Simulation summary

When a defect pair of an oxygen vacancy defect and zirconium on the lanthanum site in hexagonal La2O3 (charge +2, spin 1/2, on the O site with 4 La at a mean 2.39 Å, about C3v symmetry, nucleus: La with 6 O at 2.36 to 2.65 Å, with the most spin, mean of 3 alike) is calculated with DD-PBE0 on HSE06 geometries (remark: hardly checked against measurements for such a metal; the orbital term is left out, and may be large; the isotropic part lacks core polarization), the A_iso(¹³⁹La) is 233 MHz and the lanthanum-139 axial hyperfine parameter b (with A∥ = a + 2b) is 25.7 MHz.